First-principles data

tetragonal Mg₂TiRh₄In in P4/mmm; r2SCAN (remark: metallic, and in good metals electrons carry most of the heat); electronic part of the thermal conductivity at room temperature derived from the electrical resistivity via the W–F law 110 W m⁻¹ K⁻¹; Pugh's ratio B/G 1.99; longitudinal sound velocity 5.66 km/s; transverse sound velocity 3.11 km/s; vm 3.46 km/s; Debye temperature 418 K; κL,min 1.1 W m⁻¹ K⁻¹
hexagonal BaMgAg in P6̄2m; r2SCAN; average volume of barium atoms by Bader partitioning 30.9 Å3; average volume of magnesium atoms by Bader partitioning 18.8 Å3; average volume of silver atoms by Bader partitioning 43.9 Å3
Lu4Os7Ge6 in Im-3m; r2SCAN; Lu 5d PDOS at EF (states/eV/Lu atom) 0.36; Lu 4f PDOS at EF (states/eV/Lu atom) 0.024; Os 5d PDOS at EF (states/eV/Os atom) 1.35; Ge 4s PDOS at EF (states/eV/Ge atom) 0.017; Ge 4p PDOS at EF (states/eV/Ge atom) 0.36
monoclinic Ba₅LaPt₄ in C2/m; r2SCAN (remark: metallic, and in good metals electrons carry most of the heat); Pugh's ratio B/G 2.06; longitudinal sound velocity 2.45 km/s; transverse sound velocity 1.33 km/s; vm 1.48 km/s; Debye temperature 131 K; κL,min 0.25 W m⁻¹ K⁻¹
rhombohedral KCa₂NpO₆ in R3; r2SCAN; average volume of potassium atoms by Bader partitioning 18.7 Å3; average volume of calcium atoms by Bader partitioning 12.5 Å3; average volume of neptunium atoms by Bader partitioning 13.6 Å3; average volume of oxygen atoms by Bader partitioning 16.8 Å3
orthorhombic SbCl₃F₆ in Cmce; r2SCAN+rVV10; Sb-site Vzz 3.42 ×10²¹ V/m²; η of the EFG at Sb 0.12; Sb quadrupolar coupling constant CQ (absolute value) 44.9 MHz; highest Sb NQR frequency 13.4 MHz
orthorhombic ordered W₀.₇₅Mo₀.₂₅ in Immm; r2SCAN; W 5d PDOS at EF (states/eV/W atom) 0.32; Mo 4d PDOS at EF (states/eV/Mo atom) 0.41
hexagonal BaI₂; r2SCAN+rVV10 shifted to the HSE06 gap; no(589 nm) 2.13; refractive index along the c axis at 589 nm 2.10
orthorhombic HfNbSb in Pmmn; r2SCAN; average Hf Bader charge 1.23 e; average Nb Bader charge 0.35 e; average Sb Bader charge -1.58 e
Mg5Bi2 in C2/c; r2SCAN+rVV10; Bi 6s PDOS at EF (states/eV/Bi atom) 0.021; Bi 6p PDOS at EF (states/eV/Bi atom) 0.36
hexagonal CaPt₃Sn₂ in P6/mmm; r2SCAN; width of the photon-energy range with hyperbolic dispersion 0.00 eV; mean interband ε″ (800–2500 nm) 24
trigonal RbMnGaF₆ in P312; r2SCAN+U; atomic volume 17 Å^3/atom
orthorhombic Ca₂Pd₂Cu in Fdd2; r2SCAN; CIE L* 74; a* 0.00; colour coordinate b* 2; C* 2
tetragonal LaI₂ in I4/mmm; r2SCAN+rVV10; unscreened intraband plasma energy 2.46 eV; minimum unscreened plasma energy over polarizations 0.65 eV; ħω of the lowest plasmon 15.71 eV; interband transition threshold 0.52 eV; absorptance averaged over the solar spectrum in the opaque limit 76 %; luminous transmittance of a 10 nm thick film 83 %
hexagonal Tl₃AsO₄ in P6₃; r2SCAN; ab-plane hole mass 2.4 m0; hole effective mass along [001] 1.2 m0
monoclinic C₁₅H₁₃NO in Cc; r2SCAN+rVV10 shifted to the HSE06 gap; static refractive index n(0) 1.86; high-frequency relative permittivity 3.46; refractive index at 589 nm 1.94; long-wavelength refractive-index anisotropy 0.360; birefringence value (Δn) at λ = 589 nm 0.449; Abbe no. 14